Simulation summary

Formula, Symmetry, Case, Functional, Remark, Result
Ca2Mg6Y, P6/mmm, "(10-10)-oriented surface, film 7.9 angstroms in thickness", optPBE-vdW, doubtful, density of states within about 0.2 eV of the Fermi level 1.174 states/eV per atom
TaNbWMo, F-43m, -, rMS-RPBEl, -, density of states within about 0.2 eV of the Fermi level 0.627 states/eV per atom; mean Fermi velocity 7.528 10⁵ m/s
Ir2RhAl8, -, "(001) slab, around 11 Å in thickness, indices relative to the ordered structure's axes, outermost Al exchanged for Ti", r2SCAN, -, density of states within about 0.2 eV of the Fermi level 0.493 states/eV per atom; spin polarisation near the Fermi level 35.71 %; largest spin moment on one atom 1.088 μB
Ca3Pt2Au, Cmmm, -, r2SCAN, -, density of states within about 0.2 eV of the Fermi level 0.296 states/eV per atom
Ca6GaAl, I4/mmm, "(100)-oriented surface, film 7.9 angstroms in thickness", vdW-DF3-opt1, doubtful, density of states within about 0.2 eV of the Fermi level 1.009 states/eV per atom
LaCuNiGe2, I-4m2, "(100) surface, 6.3 Å film", PBEsol, doubtful, density of states within about 0.2 eV of the Fermi level 0.680 states/eV per atom
CaPd4P2, P42/mnm, "(001) surface, 7.4 Å film", HSE06, -, density of states within about 0.2 eV of the Fermi level 0.624 states/eV per atom
AuSnSb2, Cmmm, "(100)-oriented surface, film 8.8 angstroms in thickness", r2SCAN, doubtful, density of states within about 0.2 eV of the Fermi level 0.733 states/eV per atom
W3MoCr2, P4/mmm, "(101)-oriented surface, film 11.6 angstroms in thickness", LDA, -, density of states within about 0.2 eV of the Fermi level 0.951 states/eV per atom
NiCu8Ga6, R-3, "(0001) surface, 9.9 Å film", HSEsol, -, density of states within about 0.2 eV of the Fermi level 0.256 states/eV per atom
FeIrB, -, "(100) slab, approximately 8 Å thick, indexed in the unit cell of the ordered structure", r2SCAN, -, density of states within about 0.2 eV of the Fermi level 0.503 states/eV per atom; spin polarisation near the Fermi level -28.91 %; largest spin moment on one atom 3.136 μB
Ba2Sr6Ca, C2/m, "(100)-oriented surface, film 6.2 angstroms in thickness", r2SCAN, doubtful, density of states within about 0.2 eV of the Fermi level 1.915 states/eV per atom
Zr3MnAl3Si2, P-62m, "(10-10) surface, 11.4 Å film", r2SCAN+rVV10, -, density of states within about 0.2 eV of the Fermi level 0.400 states/eV per atom
Pd7In, -, "(100) slab, ~8 Å thick, outermost In replaced by Al", HSE06, -, density of states within about 0.2 eV of the Fermi level 0.718 states/eV per atom
TaMoN, R3m, -, HSE06, -, density of states within about 0.2 eV of the Fermi level 0.497 states/eV per atom; mean Fermi velocity 4.132 10⁵ m/s
3R-CaGe2, R-3m, "(11-20) surface, 9.9 Å film", rMS-RPBEl, -, density of states within about 0.2 eV of the Fermi level 0.528 states/eV per atom